the H interstitial near the SiO2/4H-SiC(11-20) interface (4.3 Å into the amorphous SiO2 from interface 1, bonded to 1 O at charge +1, bonded to 1 Si at charge -1) was studied in HISS (remark: one site in one model; shallow levels aren't counted), where its thermodynamically stable charge state with E_F at the 4H-SiC valence band maximum equals 1 e and its stable defect charge in the n-type limit (E_F = E_CBM) of 4H-SiC equals -1 e.